Formula & Symmetry & Case & Functional & Remark & Result \\
\hline
Ta5Mo4Co & P4/mmm & - & MACE-MPA-0 (machine-learned potential) & - & volume 16.4 Å³/atom \\
HfNi$_3$Zn$_2$ & P$\bar{3}$m1, trigonal & - & PBEsol & - & lowest optical phonon at the zone centre (negative if imaginary) 46.87 cm⁻¹ \\
AuCu$_2$Zn(100) surface & I$\bar{4}$m2, tetragonal & 5.6 Å slab & PBEsol & - & surface energy 1.49 J/m2 \\
calcium pyrovanadate(110) surface & C2/m, monoclinic & 5.6 Å slab & MACE-MPA-0 (machine-learned potential) & - & surface energy 0.57 J/m2 \\
Si$_2$CGe(100) surface & Fmm2, orthorhombic & 7.0 Å slab & LDA & - & ionization energy 5.11 eV \\
Ru$_2$CuAl$_3$(110) surface & P4/mmm, tetragonal & 8.6 Å slab & SOGGA & doubtful: it includes the strain energy of another functional's geometry & surface energy 2.27 J/m2 \\
ZrTi4Co & P4/mmm & - & EAM (force field) & doubtful: it relaxed to a cell whose proportions differ from the given one's by over 8% & bulk modulus 108 GPa \\
CaNi2F6 & C2/m & - & HSE06 & - & net moment 0.44 μB/atom \\
InSnI3 & C2/m & (110) surface, 4.3 Å film & MACE-MPA-0+D3(BJ) (machine-learned potential) & - & surface energy 0.19 J/m2 \\
K$_2$HSBr & P2$_1$/m, monoclinic & - & MACE-MPA-0 (machine-learned potential) & - & volume 29.0 Å³/atom \\
Zn$_4$STe$_3$ & I$\bar{4}$2m, tetragonal & - & PBEsol & - & mean electron mass 0.11 m_e \\
Sr$_4$Mg$_5$La(110) surface & P4/mmm, tetragonal & 8.6 Å slab & r2SCAN & - & surface energy 0.58 J/m2 \\
FeRh$_2$In(110) surface & Fm$\bar{3}$m, cubic & 6.5 Å slab & r2SCAN & - & work function 4.55 eV \\
Zr$_6$In$_2$N(111) surface & Fm$\bar{3}$m, cubic & 20.6 Å slab & r²SCAN+SOC & - & work function 4.14 eV \\
WRhNi$_6$(100) surface & I4/mmm, tetragonal & 7.3 Å slab & r2SCAN & - & density of states within about 0.2 eV of the Fermi level 1.048 states/eV per atom; spin polarisation near the Fermi level -38.14 %; largest spin moment on one atom 0.575 μB \\
Ca$_4$AuSnN$_2$ & Amm2, orthorhombic & - & PBEsol & - & density of states within about 0.2 eV of the Fermi level 0.282 states/eV per atom \\